Calculated properties

metathesis reaction TaH2I3 + SiH4 → TaH3I2 + SiH3I in the gas phase / ωB97M-V//ωB97X-D3(BJ) / Eckart tunnelling factor κ at 100 °C for the highest TS 1 / Eckart tunnelling factor κ at 200 °C for the highest TS 1 / Eckart tunnelling factor κ at 300 °C for the highest TS 1 / Eckart tunnelling factor κ at 400 °C for the highest TS 1
metathesis reaction ZrF4 + SiCl4 → ZrClF3 + SiCl3F in the gas phase / ωB97M-V//ωB97X-D3(BJ) / Eckart tunnelling factor κ at 100 °C for the highest TS 1 / Eckart tunnelling factor κ at 200 °C for the highest TS 1 / Eckart tunnelling factor κ at 300 °C for the highest TS 1 / Eckart tunnelling factor κ at 400 °C for the highest TS 1
the gas-phase ligand exchange NiCp(NO) + AlH3 → NiH(NO) + AlH2Cp / ωB97M-V//ωB97X-D3(BJ) (remark: spin-contaminated) / Eckart tunnelling factor κ at 100 °C for the highest TS 1 / Eckart tunnelling factor κ at 200 °C for the highest TS 1 / Eckart tunnelling factor κ at 300 °C for the highest TS 1 / Eckart tunnelling factor κ at 400 °C for the highest TS 1
metathesis reaction WBr5 + SiH2Cl2 → WBr4Cl + SiH2BrCl in the gas phase / ωB97M-V//ωB97X-D3(BJ) / Eckart tunnelling factor κ at 100 °C for the highest TS 1 / Eckart tunnelling factor κ at 200 °C for the highest TS 1 / Eckart tunnelling factor κ at 300 °C for the highest TS 1 / Eckart tunnelling factor κ at 400 °C for the highest TS 1
vapor-phase exchange reaction [Ti(N(CH3)2)4] + SiH2Cl2 → [TiH(N(CH3)2)3] + SiHCl2N(CH3)2 / ωB97M-V//ωB97X-D3(BJ) / Eckart tunnelling factor κ at 100 °C for the highest TS 1 / Eckart tunnelling factor κ at 200 °C for the highest TS 1 / Eckart tunnelling factor κ at 300 °C for the highest TS 1 / Eckart tunnelling factor κ at 400 °C for the highest TS 1
gas-phase protolysis Ru(Me-amd)2(CO)2 + HN(CH3)2 → Ru(N(CH3)2)(Me-amd)(CO)2 + HMe-amd, HMe-amd: N,N'-dimethylacetamidine, Me-amd: N,N'-dimethylacetamidinate / ωB97M-V//ωB97X-D3(BJ) (ωB97X-V for some structures) / Eckart tunnelling factor κ at 100 °C for the highest TS 1 / Eckart tunnelling factor κ at 200 °C for the highest TS 1 / Eckart tunnelling factor κ at 300 °C for the highest TS 1 / Eckart tunnelling factor κ at 400 °C for the highest TS 1
vapour-phase abstraction Al(CH3CH(CH3)O)(CH3)2 + CF3 → Al(CH3CH(CH2)O)(CH3)2 + CHF3 / ωB97M-V//ωB97X-D3(BJ) / Eckart tunnelling factor κ at 100 °C for the highest TS 5.9 / Eckart tunnelling factor κ at 200 °C for the highest TS 3.1 / Eckart tunnelling factor κ at 300 °C for the highest TS 2.2 / Eckart tunnelling factor κ at 400 °C for the highest TS 1.8
the gas-phase protolysis AlF3 + HBr → AlBrF2 + HF / ωB97M-V//ωB97X-D3(BJ) / Eckart tunnelling factor κ at 100 °C for the highest TS 1 / Eckart tunnelling factor κ at 200 °C for the highest TS 1 / Eckart tunnelling factor κ at 300 °C for the highest TS 1 / Eckart tunnelling factor κ at 400 °C for the highest TS 1
vapor-phase GeH2 insertion into a bond of AlF3 producing Al(GeH2F)F2 / ωB97M-V//ωB97X-D3(BJ) / Eckart tunnelling factor κ at 100 °C for the highest TS 1 / Eckart tunnelling factor κ at 200 °C for the highest TS 1 / Eckart tunnelling factor κ at 300 °C for the highest TS 1 / Eckart tunnelling factor κ at 400 °C for the highest TS 1
gas-phase reaction EtCpRh(CO)2 + N2H4 → Rh(NH2NH)(CO)2 + EtCpH, EtCpH: 1-ethylcyclopentadiene / ωB97M-V//ωB97X-D3(BJ) / Eckart tunnelling factor κ at 100 °C for the highest TS 1.1 / Eckart tunnelling factor κ at 200 °C for the highest TS 1.1 / Eckart tunnelling factor κ at 300 °C for the highest TS 1.1 / Eckart tunnelling factor κ at 400 °C for the highest TS 1
oxidative addition reaction RhCl3 + N2H4 → Rh(NH2)2Cl3 in the gas phase / ωB97M-V//ωB97X-D3(BJ) (remark: spin-contaminated) / Eckart tunnelling factor κ at 100 °C for the highest TS 1.1 / Eckart tunnelling factor κ at 200 °C for the highest TS 1.1 / Eckart tunnelling factor κ at 300 °C for the highest TS 1.1 / Eckart tunnelling factor κ at 400 °C for the highest TS 1
gas-phase ligand exchange Rh(hfac)(CO)2 + Zn(C2H5)2 → Rh(C2H5)(CO)2 + Zn(C2H5)(hfac), hfac: hexafluoroacetylacetonate / ωB97M-V//ωB97X-D3(BJ) / Eckart tunnelling factor κ at 100 °C for the highest TS 1 / Eckart tunnelling factor κ at 200 °C for the highest TS 1 / Eckart tunnelling factor κ at 300 °C for the highest TS 1 / Eckart tunnelling factor κ at 400 °C for the highest TS 1
Ta(OH)2F3 + H2O → Ta(OH)3F2 + HF (gas-phase protonolysis) / ωB97M-V//ωB97X-D3(BJ) / Eckart tunnelling factor κ at 100 °C for the highest TS 1 / Eckart tunnelling factor κ at 200 °C for the highest TS 1 / Eckart tunnelling factor κ at 300 °C for the highest TS 1 / Eckart tunnelling factor κ at 400 °C for the highest TS 1
the gas-phase ligand exchange Rh(Me-amd)(CO)2 + Zn(C2H5)2 → Rh(C2H5)(CO)2 + Zn(Me-amd)(C2H5), Me-amd: N,N'-dimethylacetamidinate / ωB97M-V//ωB97X-D3(BJ) / Eckart tunnelling factor κ at 100 °C for the highest TS 1 / Eckart tunnelling factor κ at 200 °C for the highest TS 1 / Eckart tunnelling factor κ at 300 °C for the highest TS 1 / Eckart tunnelling factor κ at 400 °C for the highest TS 1
gas-phase abstraction Ti(N(CH3)2)2Cl2 + H → Ti(N(CH3)2)2Cl + HCl / ωB97M-V//ωB97X-D3(BJ) / Eckart tunnelling factor κ at 100 °C for the highest TS 91 / Eckart tunnelling factor κ at 200 °C for the highest TS 13 / Eckart tunnelling factor κ at 300 °C for the highest TS 5.4 / Eckart tunnelling factor κ at 400 °C for the highest TS 3.3
metathesis reaction MoI4 + BCl3 → MoClI3 + BCl2I in the gas phase / ωB97M-V//ωB97X-D3(BJ) / Eckart tunnelling factor κ at 100 °C for the highest TS 1 / Eckart tunnelling factor κ at 200 °C for the highest TS 1 / Eckart tunnelling factor κ at 300 °C for the highest TS 1 / Eckart tunnelling factor κ at 400 °C for the highest TS 1
gas-phase ligand exchange Cu(iPr-amd) + SiCl4 → CuCl + SiCl3N(C(CH3)(NCH(CH3)2))(CH(CH3)2), iPr-amd: N,N'-diisopropylacetamidinate / ωB97M-V//ωB97X-D3(BJ) / Eckart tunnelling factor κ at 100 °C for the highest TS 1 / Eckart tunnelling factor κ at 200 °C for the highest TS 1 / Eckart tunnelling factor κ at 300 °C for the highest TS 1 / Eckart tunnelling factor κ at 400 °C for the highest TS 1
the gas-phase ligand exchange BBr3 + Al(CH3)2Cl → BBr2Cl + Al(CH3)2Br / ωB97M-V//ωB97X-D3(BJ) / Eckart tunnelling factor κ at 100 °C for the highest TS 1 / Eckart tunnelling factor κ at 200 °C for the highest TS 1 / Eckart tunnelling factor κ at 300 °C for the highest TS 1 / Eckart tunnelling factor κ at 400 °C for the highest TS 1
metathesis reaction MoH3Cl + SiH4 → MoH4 + SiH3Cl in the gas phase / ωB97M-V//ωB97X-D3(BJ) / Eckart tunnelling factor κ at 100 °C for the highest TS 1 / Eckart tunnelling factor κ at 200 °C for the highest TS 1 / Eckart tunnelling factor κ at 300 °C for the highest TS 1 / Eckart tunnelling factor κ at 400 °C for the highest TS 1
metathesis reaction Ru(CH3)2Cl2 + Al(CH3)3 → Ru(CH3)3Cl + Al(CH3)2Cl in the gas phase / ωB97M-V//ωB97X-D3(BJ) / Eckart tunneling correction factor at 100 °C for the highest transition state on the triplet path 1 / Eckart tunneling correction factor at 200 °C for the highest transition state on the triplet path 1 / Eckart tunneling correction factor at 300 °C for the highest transition state on the triplet path 1 / Eckart tunneling correction factor at 400 °C for the highest transition state on the triplet path 1
the gas-phase reaction Hf(CH3)2Cp2 + SiH3OSiOSiH3 → Hf(Si(CH3)(OSiH3)2)(CH3)Cp2, second reactant: a molecular model of a twofold Si, which is a silylene; surface modeled: silica / ωB97M-V//ωB97X-D3(BJ) / Eckart tunnelling factor κ at 100 °C for the highest TS 1 / Eckart tunnelling factor κ at 200 °C for the highest TS 1 / Eckart tunnelling factor κ at 300 °C for the highest TS 1 / Eckart tunnelling factor κ at 400 °C for the highest TS 1
the gas-phase protolysis Pt(CH3)3Cp + N2H4 → Pt(NH2NH)(CH3)2Cp + CH4 / ωB97M-V//ωB97X-D3(BJ) / Eckart tunnelling factor κ at 100 °C for the highest TS 8.8 / Eckart tunnelling factor κ at 200 °C for the highest TS 3.1 / Eckart tunnelling factor κ at 300 °C for the highest TS 2 / Eckart tunnelling factor κ at 400 °C for the highest TS 1.7
gas-phase protolysis Ti(N(CH3)2)3Cp + N2H4 → Ti(N(CH3)2)3(NH2NH) + CpH / ωB97M-V//ωB97X-D3(BJ) / Eckart tunnelling factor κ at 100 °C for the highest TS 4.9 / Eckart tunnelling factor κ at 200 °C for the highest TS 2.5 / Eckart tunnelling factor κ at 300 °C for the highest TS 1.9 / Eckart tunnelling factor κ at 400 °C for the highest TS 1.6
gas-phase protolysis TaH3Cp2 + CH3CH2OH → TaH3(CH3CH2O)Cp + CpH / ωB97M-V//ωB97X-D3(BJ) / Eckart tunnelling factor κ at 100 °C for the highest TS 2.3 / Eckart tunnelling factor κ at 200 °C for the highest TS 1.6 / Eckart tunnelling factor κ at 300 °C for the highest TS 1.4 / Eckart tunnelling factor κ at 400 °C for the highest TS 1.3
the gas-phase abstraction Al(C2H5)3 + H → Al(CH3CH)(C2H5)2 + H2 / ωB97M-V//ωB97X-D3(BJ) / Eckart tunnelling factor κ at 100 °C for the highest TS 3 / Eckart tunnelling factor κ at 200 °C for the highest TS 2 / Eckart tunnelling factor κ at 300 °C for the highest TS 1.6 / Eckart tunnelling factor κ at 400 °C for the highest TS 1.4
metathesis reaction SiHCl3 + SiH4 → SiH2Cl2 + SiH3Cl in the gas phase / ωB97M-V//ωB97X-D3(BJ) / Eckart tunnelling factor κ at 100 °C for the highest TS 1.1 / Eckart tunnelling factor κ at 200 °C for the highest TS 1 / Eckart tunnelling factor κ at 300 °C for the highest TS 1 / Eckart tunnelling factor κ at 400 °C for the highest TS 1
gas-phase protolysis ScCp2Cl + N2H4 → Sc(NH2NH)CpCl + CpH / ωB97M-V//ωB97X-D3(BJ) / Eckart tunnelling factor κ at 100 °C for the highest TS 1 / Eckart tunnelling factor κ at 200 °C for the highest TS 1 / Eckart tunnelling factor κ at 300 °C for the highest TS 1 / Eckart tunnelling factor κ at 400 °C for the highest TS 1
gas-phase abstraction Si(CH3)3(N(CH3)2) + O → Si(CH2)(CH3)2(N(CH3)2) + OH / ωB97M-V//ωB97X-D3(BJ) / Eckart tunnelling factor κ at 100 °C for the highest TS 3.5 / Eckart tunnelling factor κ at 200 °C for the highest TS 2.3 / Eckart tunnelling factor κ at 300 °C for the highest TS 1.8 / Eckart tunnelling factor κ at 400 °C for the highest TS 1.6
RhCl3F3 + HCl → RhCl4F2 + HF (gas-phase protonolysis) / ωB97M-V//ωB97X-D3(BJ) / Eckart tunnelling factor κ at 100 °C for the highest TS 1 / Eckart tunnelling factor κ at 200 °C for the highest TS 1 / Eckart tunnelling factor κ at 300 °C for the highest TS 1 / Eckart tunnelling factor κ at 400 °C for the highest TS 1
metathesis reaction SiH2I2 + SiCl(CH3)3 → SiHClI2 + SiH(CH3)3 in the gas phase / ωB97M-V//ωB97X-D3(BJ) / Eckart tunnelling factor κ at 100 °C for the highest TS 1 / Eckart tunnelling factor κ at 200 °C for the highest TS 1 / Eckart tunnelling factor κ at 300 °C for the highest TS 1 / Eckart tunnelling factor κ at 400 °C for the highest TS 1
abstraction In(CH3)3(g) + O(g) → In(CH2)(CH3)2(g) + OH(g) / ωB97M-V//ωB97X-D3(BJ) / Eckart tunnelling factor κ at 100 °C for the highest TS 1 / Eckart tunnelling factor κ at 200 °C for the highest TS 1 / Eckart tunnelling factor κ at 300 °C for the highest TS 1 / Eckart tunnelling factor κ at 400 °C for the highest TS 1
W(CH3)5(NH2) + NH3 → W(CH3)4(NH2)2 + CH4 (gas-phase protonolysis) / ωB97M-V//ωB97X-D3(BJ) / Eckart tunnelling factor κ at 100 °C for the highest TS 5 / Eckart tunnelling factor κ at 200 °C for the highest TS 2.5 / Eckart tunnelling factor κ at 300 °C for the highest TS 1.8 / Eckart tunnelling factor κ at 400 °C for the highest TS 1.5